Calculated properties

Q: What does r2SCAN with semicore states give for an O atom (bonded to 2 In and 1 Zn at 1.97 to 2.09 Å) in amorphous In-Ga-Zn-O (In:Ga:Zn = 2:1:2) (melt-quench model no. 6, without defects) (remark: such values missed their lab check; a learned potential made the glass)?
A: The C_Q(¹⁷O) is 4.29 MHz.

Q: What does LAK on r2SCAN geometries give for an O atom (bonded to 2 Ga and 1 Zn; 3.18 Å from the defect) at an O vacancy with one H 4.0 Å away (charge -1; as H on metal; the missing O was bonded to 1 In, 1 Ga and 1 Zn; the metals nearest to the vacant site are Ga at 1.4 Å, In at 1.7 Å, Zn at 2.2 Å, Zn at 3.3 Å and In at 3.5 Å) in am-InGaZnO4 (remark: such values missed their lab check; a learned potential made the glass; metals trap two of the electrons, and in HSE06 such forms are almost never as stable as charge +1)?
A: The C_Q(¹⁷O) is 3.71 MHz.

Q: What does HSE06 on r2SCAN geometries give for an O atom (bonded to 4 In; 3.01 Å from the defect) at an O vacancy holding two H (charge 0; as two H on metals; the missing O was bonded to 2 In and 2 Zn; nearest metals Zn at 1.9 Å, In at 2.4 Å, Zn at 2.6 Å, In at 2.8 Å and Zn at 3.0 Å) in amorphous In-Zn-O with In:Zn = 1:2 (remark: such values missed their lab check; a learned potential made the glass; the sign means little, as η is near 1)?
A: The C_Q(¹⁷O) is -2.20 MHz.

Task: estimate the LAK on r2SCAN geometries result for an O atom (neighbours Ga at 1.89 Å (which has 5 O), Zn at 1.96 Å (3 O), Zn at 1.97 Å (4 O), Zn at 2.02 Å (4 O); 2.76 Å from the defect) at an O vacancy holding one H (charge +1; as H on metal; the missing O was bonded to 1 Ga and 2 Zn; nearest metals Ga at 1.7 Å, Zn at 1.9 Å, Zn at 3.3 Å, Zn at 3.3 Å and Ga at 3.3 Å) in amorphous Ga-Zn-O with Ga:Zn = 1:2 (remark: such values missed their lab check; a learned potential made the glass).
Answer: C_Q(¹⁷O) 2.86 MHz and quadrupolar asymmetry parameter η_Q 0.84

Q: What does r2SCAN meta-GGA give for an O atom (bonded to 1 In and 3 Zn; 2.66 Å from the defect) at an O vacancy with one H 2.6 Å away (charge +1; as H on metal; the missing O was bonded to 1 In and 3 Zn; the metals nearest to the vacant site are Zn at 2.4 Å, Zn at 2.6 Å, Zn at 2.7 Å, In at 2.9 Å and Zn at 3.1 Å) in amorphous In-Zn oxide (In:Zn = 1:5) (remark: such values missed their lab check; a learned potential made the glass; includes a lasting rearrangement of the glass)?
A: The C_Q(¹⁷O) is 1.69 MHz and the quadrupolar asymmetry parameter η_Q is 0.36.

Q: What does LAK on r2SCAN geometries give for an O atom (bonded to 2 In and 2 Zn; 2.84 Å from the defect) at interstitial H (charge -1; as H on metal; nearest metals In at 1.9 Å, In at 2.2 Å, Ga at 2.8 Å, Zn at 2.9 Å and In at 2.9 Å) in amorphous In-Ga-Zn-O (In:Ga:Zn = 3:1:1) (remark: such values missed their lab check; a learned potential made the glass; usually not the lowest form at this charge)?
A: The C_Q(¹⁷O) is -1.49 MHz.

Task: estimate the HSE06 on r2SCAN geometries result for an O atom (bonded to 2 In and 1 Ga; 2.82 Å from the defect) at an O vacancy holding one H (charge -1; as H on metal; the missing O was bonded to 3 In and 1 Ga; nearest metals Ga at 1.7 Å, In at 2.0 Å, In at 2.4 Å, In at 2.7 Å and In at 2.9 Å) in amorphous In-Ga-O with In:Ga = 1:1 (remark: such values missed their lab check; a learned potential made the glass; the structure isn't a minimum in HSE06; it may ionize in a larger cell; metals trap two of the electrons, and in HSE06 such forms are almost never as stable as charge +1).
Answer: C_Q(¹⁷O) 5.30 MHz

Q: What does LAK on r2SCAN geometries give for an O atom (bonded to 1 Ga and 2 Zn; 1.90 Å from the defect) at interstitial H (charge +1; as a hydroxyl; nearest metals Zn at 2.4 Å, Zn at 2.5 Å, Zn at 2.6 Å, Zn at 2.6 Å and Ga at 2.8 Å) in amorphous Ga-Zn-O with Ga:Zn = 1:5 (remark: such values missed their lab check; a learned potential made the glass)?
A: The C_Q(¹⁷O) is 4.85 MHz.

Q: What does r2SCAN with semicore states give for an O atom (bonded to 3 Ga at 1.83 to 2.00 Å) in amorphous In-Ga-Zn-O (In:Ga:Zn = 1:3:2) (melt-quench model no. 6, without defects) (remark: such values missed their lab check; a learned potential made the glass)?
A: The C_Q(¹⁷O) is 3.81 MHz.

Q: What does LAK on r2SCAN geometries give for an O atom (bonded to 1 In and 2 Ga; 3.57 Å from the defect) at an O vacancy holding one H (charge -1; as H on metal; the missing O was bonded to 1 In, 1 Ga and 1 Zn; nearest metals In at 1.6 Å, Zn at 1.9 Å, Ga at 2.1 Å, Ga at 3.1 Å and Ga at 3.3 Å) in amorphous In-Ga-Zn-O (In:Ga:Zn = 1:2:1) (remark: such values missed their lab check; a learned potential made the glass; it may ionize in a larger cell; metals trap two of the electrons, and in HSE06 such forms are almost never as stable as charge +1; includes a lasting rearrangement of the glass)?
A: The C_Q(¹⁷O) is 4.59 MHz.

Task: estimate the HSE06 on r2SCAN geometries result for an O atom (bonded to 2 Ga and 1 Zn; 3.95 Å from the defect) at an O vacancy (charge +2; the missing O was bonded to 3 Ga; nearest metals Ga at 1.9 Å, Ga at 2.2 Å, Ga at 2.3 Å, Ga at 3.0 Å and Ga at 3.5 Å) in amorphous Ga-Zn-O with Ga:Zn = 5:1 (remark: such values missed their lab check; a learned potential made the glass).
Answer: C_Q(¹⁷O) 5.16 MHz

Q: What does r2SCAN with semicore states give for an O atom (bonded to 3 Ga at 1.82 to 1.97 Å) in amorphous In-Ga-Zn oxide (In:Ga:Zn = 1:4:1) (defect-free, quenched sample 6) (remark: such values missed their lab check; a learned potential made the glass)?
A: The C_Q(¹⁷O) is 5.45 MHz.